DFT results

NH2(ads) → NH(ads) + H(ads) on the Mo(321) surface was studied in r²SCAN+rVV10//rev-vdW-DF2 (remark: not checked against measurements), where its ΔE of reaction with adsorbates at infinite separation equals -0.48 eV.